According to WC, the point defect Mn_Cr in CrTaC2 (R-3m) (14.3% Mn doping) has a density of states N(E) averaged over approximately EF ± 0.4 eV of 0.546 states/eV per atom, a spin polarization near the Fermi level of 27.01 %, a total spin magnetic moment of the cell of 11.16 μ_B and a maximum local spin moment of 2.022 μ_B.
According to LDA, a (100) slab of Ti4CO5 (C2/m) (12.2 Å thin film) (remark: doubtful) has a work function Φ of 3.8 eV.
According to r²SCAN+rVV10, a (110) slab of V4W3Mn (P4/mmm) (8.5 Å thin film) has an E_surf of 3.4 J m-2.
At the r²SCAN level, a neutral Ga-on-P antisite in Ga7P2As5 (I-4m2) (28-atom cell) shows a calculated largest energy gap near the Fermi level of 0.847 eV and a calculated occupied-unoccupied gap of 0.000 eV.
At the r²SCAN level, a (11-20) slab of Ru3Co2Ni (P3m1) (6.6 Å thin film) shows a calculated energy gap of 0.0 eV.
According to optB86b-vdW, a neutral H interstitial in WMo3S6Te2 (Pm) (24-atom cell, from the pure elements) (remark: doubtful: it includes the strain energy of another functional's geometry) has an E_form of 1.2 eV.
At the HSE03 level, a sheet of Zr2S3Se (C2/m) (2 layers thick) shows an E_vac − E_CBM of 5.2 eV.
According to rSCAN, the neutral point defect V_Sn (site 2 of 4) in Sn4Ge11Si (P3m1) (48-atom simulation cell, with respect to the elemental phases) (remark: doubtful: it includes the strain energy of another functional's geometry) has an E_form of -0.3 eV.
At the HSE06 level, the (010) surface of Fe2P2O7 (P21/c) (4.9 Å film) shows a nearest-neighbor distance averaged over all atoms of 1.633 Å, a slab thickness between the outermost nuclei of 3.816 Å and a min. internuclear distance of 1.522 Å.
At the optPBE-vdW level, Pd13Ni2 (P-1) shows a density of states N(E) averaged over approximately EF ± 0.4 eV of 1.607 states/eV per atom, a spin polarization near the Fermi level of -29.77 % and a maximum local spin moment of 0.939 μ_B.
According to GGA-PBEsol, the point defect Zr_Fe in hcp iron (P6_3/mmc) (substitution level 1/36) (remark: doubtful) has a lattice parameter a of 2.452 Å, a unit cell dimension c of 3.902 Å, an average nearest-neighbor distance at the 12-coordinate dopant site of 2.531 Å and a volumetric strain based on volume per atom of 3.539 %.
According to LDA, Mn3FeIr12 (Im-3m) has a density of states N(E) averaged over approximately EF ± 0.4 eV of 1.103 states/eV per atom, a spin polarization near the Fermi level of 10.35 %, a maximum local spin moment of 2.080 μ_B, a MCA energy (positive for easy-axis anisotropy) of 0.000 meV atom⁻¹, a magnetocrystalline anisotropy energy density (positive for an easy axis) of 0.000 MJ/m³ and a μ_orb of the most magnetic element of 0.139 μ_B.
According to DD-r²SCANH, Zn4Se2STe (I-42m) has a calculated energy gap of 2.8 eV.
According to GGA-PBEsol, ZnHg3Se4 (Cm) has a B0 of 52 GPa.
According to HSE06, As substituting for Sb in In4P3Sb (Amm2) (1 in 4) has a calculated largest energy gap near the Fermi level of 0.665 eV and a calculated occupied-unoccupied gap of 0.665 eV.
At the r²SCAN level, the point defect Te_S in Cu3AsS4 (P-43m) (substitution level 1/16) shows a density of states N(E) averaged over approximately EF ± 0.4 eV of 0.371 states/eV per atom.